Simulation summary

With r2SCAN+rVV10 shifted to the HSE06 gap, we obtain for HgCd3S4 (No. 215) a long-wavelength index of refraction of 2.42, an optical dielectric constant of 5.88, an optical constant n at 589 nm of 2.64, an energy at which direct absorption first reaches 1 per micrometre of 1.68 eV, a theoretical absorption edge offset above Eg of 0.02 eV and an energy at which direct absorption first reaches 10 per micrometre of 2.90 eV.
Calculations on CsTl2IF2 (No. 11) with r2SCAN shifted to the HSE06 gap+SOC yield a long-wavelength index of refraction of 2.03, an optical dielectric constant of 4.13, an optical constant n at 589 nm of 2.13, an optical birefringence (λ → ∞) of 0.119, a birefringence value (Δn) at λ = 589 nm of 0.161 and a Vd of 13.
In the lab, LaPO4 (monazite, P21/c) shows a refractive index of 1.787 (at 589 nm, middle principal value). With r2SCAN shifted to the HSE06 gap, we obtain for LaPO4 (No. 88) a long-wavelength index of refraction of 1.78, an optical dielectric constant of 3.18, an optical constant n at 589 nm of 1.80, an optical birefringence (λ → ∞) of 0.003, a birefringence value (Δn) at λ = 589 nm of 0.003 and a Vd of 69.
Calculations on SrBiF5 (C2/c) with r2SCAN shifted to the HSE06 gap+SOC yield a long-wavelength index of refraction of 1.72, an optical dielectric constant of 2.95, an optical constant n at 589 nm of 1.75, an optical birefringence (λ → ∞) of 0.031, a birefringence value (Δn) at λ = 589 nm of 0.031 and a Vd of 37.
Calculations on Ba3Sc2MoO9 (No. 164) with r2SCAN shifted to the HSE06 gap yield a long-wavelength index of refraction of 2.18, an optical dielectric constant of 4.75, an optical constant n at 589 nm of 2.26, an optical birefringence (λ → ∞) of 0.006, a birefringence value (Δn) at λ = 589 nm of 0.004 and a Vd of 18.
With r2SCAN+rVV10 shifted to the HSE06 gap, we obtain for Tl2TeBr2Cl4 (No. 87) a long-wavelength index of refraction of 2.29, an optical dielectric constant of 5.25, an optical constant n at 589 nm of 2.45, an optical birefringence (λ → ∞) of 0.130, a birefringence value (Δn) at λ = 589 nm of 0.213 and a Vd of 9.5.
With r2SCAN+rVV10 shifted to the HSE06 gap, we obtain for CdSbI (No. 11) a long-wavelength index of refraction of 2.69, an optical dielectric constant of 7.25, an optical constant n at 589 nm of 3.07, an optical birefringence (λ → ∞) of 0.116, a birefringence value (Δn) at λ = 589 nm of 0.166 and an energy at which direct absorption first reaches 1 per micrometre of 1.40 eV.
Calculations on BaPbO2 (No. 14) with r2SCAN shifted to the HSE06 gap yield a long-wavelength index of refraction of 2.24, an optical dielectric constant of 5.04, an optical constant n at 589 nm of 2.37, an optical birefringence (λ → ∞) of 0.042, a birefringence value (Δn) at λ = 589 nm of 0.037 and a Vd of 12.